Computed values

compound	system	functional	remark	layer-averaged bond length for cation layer 1 (layer 1 outermost, both faces averaged) [angstrom]	layer-averaged bond length for cation layer 2 (layer 1 outermost, both faces averaged) [angstrom]	layer-averaged bond length for cation layer 3 (layer 1 outermost, both faces averaged) [angstrom]
a free-standing (010) film of 6 cation layers cut from polar orthorhombic (Pca21) HfO2	polar axis c, with 2 HCl taken up on each face per 26 Å² cell	r2SCAN+rVV10	not checked against measurements	2.205	2.130	2.132